First-principles data

an O vacancy near the interface of amorphous HfO2 on monolayer WSe2 (4.6 Å from interface 1 in a-HfO2, coordinated by 4 Hf) was studied in r²SCAN+rVV10 (remark: one site in one model; shallow levels aren't counted; a lower structure may be missing), where its energetically favored charge state across the whole bandgap of monolayer (ML) WSe2 equals 2 e.